Computed values

[SevenNet-0 (machine-learned potential)] ordered Ge0.25Si0.75O2 in P2/m, Si_Ge^× defect, relative to the pure elements, supercell of 48 atoms: E_f = -3.1 eV